DFT results

[DFT (r2SCAN)] Cd₂PbSeTe₂ (Cm), -0.75% uniaxial strain along [010]: volume per atom = 36.3 Å3/atom
[SevenNet-0 (machine-learned potential)] BiPbO₂F (P2₁/m): E_f = -1.58 eV/atom
[DFT (r2SCAN)] ZnCu₃V₂ (P4/mmm): calculated density = 8.018 g/cm³, avg. NN distance r_NN = 2.566 Å, unit-cell parameter a = 2.566 Å, c-axis lattice parameter = 11.25 Å, mean Cu-site bond distance (CN = 12) = 2.595 Å
[DFT (r2SCAN)] La₃O₄Br (P4/mmm): calculated direct band gap = 3.573 eV
[DFT (r2SCAN)] Li2RaSiSe4 (I-42m) (remark: without LO-TO splitting): highest-frequency Γ mode without LO–TO splitting = 411 1/cm
[WC] MgZr3 (P-6m2): volume per atom = 22.5 Å3/atom
[rVV10] CaCuB (P-6m2): volume per atom = 16.3 Å3/atom
[DFT (r2SCAN)] AlCoNi (Cmcm) (remark: without LO-TO splitting): highest-frequency Γ mode without LO–TO splitting = 364 1/cm